{"formula": "SSn", "sg": "No. 19", "xc": "r²SCAN+rVV10", "mean on site force constant (Sn) [N/m]": 85, "mean on site force constant (S) [N/m]": 91}
{"formula": "PbTi2O5", "sg": "Pmmn", "xc": "DFT (r2SCAN)", "mean on site force constant (Pb) [N/m]": 83, "mean on site force constant (Ti) [N/m]": 468, "mean on site force constant (O) [N/m]": 204}
{"formula": "Ba2Zr7O16", "sg": "R-3", "xc": "DFT (r2SCAN)", "mean on site force constant (Ba) [N/m]": 147, "mean on site force constant (Zr) [N/m]": 327, "mean on site force constant (O) [N/m]": 190}
{"formula": "Ag2In2S5Zn", "sg": "No. 8", "xc": "DFT (r2SCAN)", "mean on site force constant (Ag) [N/m]": 46, "mean on site force constant (Zn) [N/m]": 97, "mean on site force constant (In) [N/m]": 156, "mean on site force constant (S) [N/m]": 132}
{"formula": "In2LaSe4Y", "sg": "No. 10", "xc": "r²SCAN+rVV10", "mean on site force constant (La) [N/m]": 119, "mean on site force constant (Y) [N/m]": 108, "mean on site force constant (In) [N/m]": 21, "mean on site force constant (Se) [N/m]": 70}
{"formula": "PdSe", "sg": "P42/m", "xc": "DFT (r2SCAN)", "mean on site force constant (Pd) [N/m]": 158, "mean on site force constant (Se) [N/m]": 177}
{"formula": "AlB2-type B2Sc", "xc": "DFT (r2SCAN)", "mean on site force constant (Sc) [N/m]": 220, "mean on site force constant (B) [N/m]": 234}
{"formula": "AlI4Na", "sg": "No. 62", "xc": "r²SCAN+rVV10", "mean on site force constant (Na) [N/m]": 18, "mean on site force constant (Al) [N/m]": 163, "mean on site force constant (I) [N/m]": 62}
{"formula": "Ba2FeO6Ta", "sg": "No. 225", "xc": "r²SCAN+U", "mean on site force constant (Ba) [N/m]": 125, "mean on site force constant (Fe) [N/m]": 191, "mean on site force constant (Ta) [N/m]": 455, "mean on site force constant (O) [N/m]": 170}
{"formula": "Ca2CuO2Br2", "sg": "I4/mmm", "xc": "r²SCAN+rVV10", "mean on site force constant (Ca) [N/m]": 94, "mean on site force constant (Cu) [N/m]": 248, "mean on site force constant (O) [N/m]": 161, "mean on site force constant (Br) [N/m]": 53}
{"formula": "AsCrLaO", "sg": "No. 129", "xc": "DFT (r2SCAN)", "mean on site force constant (La) [N/m]": 174, "mean on site force constant (Cr) [N/m]": 115, "mean on site force constant (As) [N/m]": 117, "mean on site force constant (O) [N/m]": 135}
{"formula": "Cs2F6KRh", "sg": "No. 225", "xc": "DFT (r2SCAN)", "mean on site force constant (Cs) [N/m]": 32, "mean on site force constant (K) [N/m]": 66, "mean on site force constant (Rh) [N/m]": 596, "mean on site force constant (F) [N/m]": 110}
{"formula": "CoInO6Sr3", "sg": "No. 167", "xc": "r²SCAN+U", "mean on site force constant (Sr) [N/m]": 131, "mean on site force constant (Co) [N/m]": 445, "mean on site force constant (In) [N/m]": 268, "mean on site force constant (O) [N/m]": 165}